{"compound": "HfSn2Ti", "space_group": "P4/mmm", "method": "PBEsol", "ρλ figure of merit for c-axis transport [10⁻¹⁶ Ω m²]": 15.66}
{"compound": "Cu2InSb2", "space_group": "P-3m1", "system": "at the lattice parameters of Zn2InSb2", "method": "PBEsol", "ρλ figure of merit for c-axis transport [10⁻¹⁶ Ω m²]": 15.21}
{"compound": "Nb2V", "space_group": "I4/mmm", "system": "at the lattice parameters of VW2", "method": "r2SCAN", "ρλ figure of merit for c-axis transport [10⁻¹⁶ Ω m²]": 5.022}
{"compound": "CaGa2Pt2Sr", "space_group": "P-3m1", "method": "r2SCAN", "ρλ figure of merit for c-axis transport [10⁻¹⁶ Ω m²]": 30.92}
{"compound": "CaIrNiP2", "space_group": "I-4m2", "method": "r2SCAN", "ρλ figure of merit for c-axis transport [10⁻¹⁶ Ω m²]": 11.49}
{"compound": "ReB2-type B2Ru", "method": "PBEsol", "ρλ figure of merit for c-axis transport [10⁻¹⁶ Ω m²]": 7.579}
{"compound": "La2Rh3Au", "space_group": "R-3m", "method": "r2SCAN", "ρλ figure of merit for c-axis transport [10⁻¹⁶ Ω m²]": 15.32}
{"compound": "CuPtW", "space_group": "P4/nmm", "method": "r2SCAN", "ρλ figure of merit for c-axis transport [10⁻¹⁶ Ω m²]": 26.16}
{"compound": "SrMgPt2Si2", "space_group": "P-3m1", "method": "r2SCAN", "ρλ figure of merit for c-axis transport [10⁻¹⁶ Ω m²]": 95.95}
{"compound": "W4Ag", "space_group": "I4/mmm", "method": "r2SCAN", "ρλ figure of merit for c-axis transport [10⁻¹⁶ Ω m²]": 11.29}
{"compound": "AgMgSn", "space_group": "I4mm", "system": "at the lattice parameters of AgInSn", "method": "r2SCAN", "ρλ figure of merit for c-axis transport [10⁻¹⁶ Ω m²]": 11.81}
{"compound": "AsGa", "space_group": "P6_3/mmc", "method": "r2SCAN", "ρλ figure of merit for c-axis transport [10⁻¹⁶ Ω m²]": 11.41}
{"compound": "Mo5Ru", "space_group": "P4/mmm", "system": "at the lattice parameters of Ta5Ru", "method": "r2SCAN", "ρλ figure of merit for c-axis transport [10⁻¹⁶ Ω m²]": 12.43}
{"compound": "AlIn2NSb2", "space_group": "P3m1", "system": "external pressure of 2 GPa", "method": "r2SCAN", "ρλ figure of merit for c-axis transport [10⁻¹⁶ Ω m²]": 85.06}
{"compound": "NbNiSi", "space_group": "I4/mmm", "system": "at the lattice parameters of ZrNiSi", "method": "PBEsol", "ρλ figure of merit for c-axis transport [10⁻¹⁶ Ω m²]": 10.40}
{"compound": "IrPtSi", "space_group": "P4/nmm", "system": "at the lattice parameters of PtNiSi", "method": "r2SCAN", "ρλ figure of merit for c-axis transport [10⁻¹⁶ Ω m²]": 14.49}
{"compound": "Al3LaPd2", "space_group": "P6/mmm", "method": "r2SCAN", "ρλ figure of merit for c-axis transport [10⁻¹⁶ Ω m²]": 15.65}
{"compound": "As2CaNi2", "space_group": "P-3m1", "method": "r2SCAN", "ρλ figure of merit for c-axis transport [10⁻¹⁶ Ω m²]": 21.91}
{"compound": "PdSb3Zr2", "space_group": "P-4m2", "method": "r2SCAN", "ρλ figure of merit for c-axis transport [10⁻¹⁶ Ω m²]": 77.13}
{"compound": "CaAuSi", "space_group": "P4/nmm", "system": "on the lattice of CaRhSi", "method": "r2SCAN", "ρλ figure of merit for c-axis transport [10⁻¹⁶ Ω m²]": 37.09}
{"compound": "BaAu3Si", "space_group": "I4mm", "method": "r2SCAN", "ρλ figure of merit for c-axis transport [10⁻¹⁶ Ω m²]": 17.30}
{"compound": "Au2LaSiZn", "space_group": "I-4m2", "system": "at the lattice parameters of LaAu2ZnAl", "method": "PBEsol", "ρλ figure of merit for c-axis transport [10⁻¹⁶ Ω m²]": 22.12}
{"compound": "Pt3Se2", "space_group": "R32", "method": "r2SCAN", "ρλ figure of merit for c-axis transport [10⁻¹⁶ Ω m²]": 16.57}
{"compound": "AgCu2Ti", "space_group": "I4/mmm", "system": "at the lattice parameters of TiRhCu2", "method": "PBEsol", "ρλ figure of merit for c-axis transport [10⁻¹⁶ Ω m²]": 31.07}